Simulation summary

[hybrid DFT (HSE06)] HgH2F5 (P1): largest unsigned sphere-projected magnetic moment among mercury sites = 0.33 μB, largest unsigned sphere-projected magnetic moment among fluorine sites = 0.27 μB
[hybrid DFT (HSE06)] K2MnI2Cl2 (C2/m): largest unsigned sphere-projected magnetic moment among manganese sites = 4.38 μB
[hybrid DFT (HSE06)] Cs2U3(HPO3)4(PO4)2 (C2/m): largest unsigned sphere-projected magnetic moment among uranium sites = 1.71 μB
[hybrid DFT (HSE06)] C8H20F6N4O6PRh2 (P-1): largest unsigned sphere-projected magnetic moment among rhodium sites = 0.29 μB
[hybrid DFT (HSE06)] AcFeTcO6 (P312): largest unsigned sphere-projected magnetic moment among iron sites = 4.02 μB, largest unsigned sphere-projected magnetic moment among technetium sites = 0.54 μB
[hybrid DFT (HSE06)] V6O5F19 (Cm): largest unsigned sphere-projected magnetic moment among vanadium sites = 0.74 μB
[hybrid DFT (HSE06)] NaMn(AsO4)(CO3) (P21): largest unsigned sphere-projected magnetic moment among manganese sites = 2.71 μB
[hybrid DFT (HSE06)] SrAg3Mn4O12 (Im-3): largest unsigned sphere-projected magnetic moment among manganese sites = 3.31 μB, largest unsigned sphere-projected magnetic moment among silver sites = 0.14 μB
[hybrid DFT (HSE06)] cobalt(II) hexafluoroarsenate (P-1): largest unsigned sphere-projected magnetic moment among cobalt sites = 2.67 μB
[hybrid DFT (HSE06)] Ca2MnH6 (Fm-3m): largest unsigned sphere-projected magnetic moment among manganese sites = 0.78 μB
[hybrid DFT (HSE06)] manganese trifluoride (P-1): largest unsigned sphere-projected magnetic moment among manganese sites = 3.31 μB [measured: MnF3 (monoclinic, C2/c): ordered moment = 4 μB (for Mn, 4.2 K)]
[hybrid DFT (HSE06)] CsRb2CeF6 (P21/c): largest unsigned sphere-projected magnetic moment among cerium sites = 0.93 μB